First-principles data

Within HSE06, GdTaO4 (P2/c) is found to have a calculated E<sub>g</sub>^dir of 6.09 eV.
The (100) surface of BaAl4 (I4/mmm) (slab: large) was studied in r2SCAN, where its r²SCAN ΔE<sub>ads</sub>(O) equals -2.183 eV.